Calculated properties

1. Sn3Te2S2 (C2/m): PET-OMAD-S (machine-learned potential) lowest optical phonon frequency at Γ (imaginary shown as negative) 51.21 cm⁻¹
2. monoclinic Ca2 Cu9 Sr1 (C2/m, monoclinic): PET-MAD-S 1.6 (machine-learned potential) lowest optical phonon frequency at Γ (imaginary shown as negative) 77.66 cm⁻¹
3. orthorhombic Al3 As1 P1 Sb1 (C222_1, orthorhombic): MACE-MPA-0 (machine-learned potential) lowest optical phonon frequency at Γ (imaginary shown as negative) 78.43 cm⁻¹
4. hexagonal Ag1 Al1 Zr1 (P-6m2, hexagonal): DFT (PBEsol) lowest optical phonon frequency at Γ (imaginary shown as negative) 107.8 cm⁻¹
5. rhombohedral Al2 In3 P4 Sb1 (R3m, rhombohedral): PET-OMAD-S (machine-learned potential) lowest optical phonon frequency at Γ (imaginary shown as negative) 37.55 cm⁻¹
6. Pd2CuIn (P3m1): PET-MAD-S 1.6 (machine-learned potential) lowest optical phonon frequency at Γ (imaginary shown as negative) 68.72 cm⁻¹
7. tetragonal Ga2 Mo2 Ti1 (P4/mbm, tetragonal): MACE-MPA-0 (machine-learned potential) lowest optical phonon frequency at Γ (imaginary shown as negative) 68.56 cm⁻¹
8. orthorhombic Al2 In1 Ir2 Ni1 Ti3 (Amm2, orthorhombic): DFT (PBEsol) lowest optical phonon frequency at Γ (imaginary shown as negative) 92.97 cm⁻¹
9. Cd3Zn2Te5 (Cm): bond-order (force field) lowest optical phonon frequency at Γ (imaginary shown as negative) 54.21 cm⁻¹
10. orthorhombic Au1 O3 Ra2 (Immm, orthorhombic): PET-MAD-S 1.6 (machine-learned potential) lowest optical phonon frequency at Γ (imaginary shown as negative) -45.09 cm⁻¹
11. orthorhombic Cd1 Te3 Zn2 (Imm2, orthorhombic): bond-order (force field) lowest optical phonon frequency at Γ (imaginary shown as negative) 72.97 cm⁻¹
12. monoclinic Br4 Mg1 Pb1 (P2/m, monoclinic): rVV10 lowest optical phonon frequency at Γ (imaginary shown as negative) 45.30 cm⁻¹
13. rhombohedral Au3 In1 Sc4 (R-3m, rhombohedral): PET-MAD-S 1.6 (machine-learned potential) lowest optical phonon frequency at Γ (imaginary shown as negative) 26.61 cm⁻¹
14. rhombohedral Co5 Ni1 Rh1 (R3m, rhombohedral): PET-OMat-S (machine-learned potential) lowest optical phonon frequency at Γ (imaginary shown as negative) 63.35 cm⁻¹
15. orthorhombic N1 Se1 Ti3 (Cmcm, orthorhombic): DFT (PBEsol) lowest optical phonon frequency at Γ (imaginary shown as negative) 118.0 cm⁻¹
16. LaAu2ZnAl2 (P-3m1): SevenNet-l3i5 (machine-learned potential) lowest optical phonon frequency at Γ (imaginary shown as negative) 52.30 cm⁻¹
17. tetragonal Ga1 Mg2 Pt1 Sr1 (I4mm, tetragonal): DFT (PBEsol) lowest optical phonon frequency at Γ (imaginary shown as negative) 80.27 cm⁻¹
18. hexagonal Ga2 Ru1 Sc6 (P-62m, hexagonal): DFT (PBEsol) lowest optical phonon frequency at Γ (imaginary shown as negative) 83.01 cm⁻¹
19. NiCo2Ge2 (P-6m2): MACE-MPA-0 (machine-learned potential) (remark: not the ground state) lowest optical phonon frequency at Γ (imaginary shown as negative) 69.71 cm⁻¹
20. rhombohedral Ni3 Sn2 Zr2 (R3m, rhombohedral): PET-OMat-S (machine-learned potential) lowest optical phonon frequency at Γ (imaginary shown as negative) 91.97 cm⁻¹
21. trigonal Cu2 Ni3 Ru1 (P3m1, trigonal): DFT (r2SCAN) (remark: doubtful) lowest optical phonon frequency at Γ (imaginary shown as negative) 67.13 cm⁻¹
22. tetragonal Cs2 Mg1 Sn1 Te4 (I-42m, tetragonal): PET-MAD-S 1.6+D3(BJ) (machine-learned potential) lowest optical phonon frequency at Γ (imaginary shown as negative) 43.35 cm⁻¹
23. LaZnPS (R-3m): DFT (PBEsol) lowest optical phonon frequency at Γ (imaginary shown as negative) 58.21 cm⁻¹
24. Sc2TiRu3Si3 (Amm2): DFT (PBEsol) lowest optical phonon frequency at Γ (imaginary shown as negative) 150.0 cm⁻¹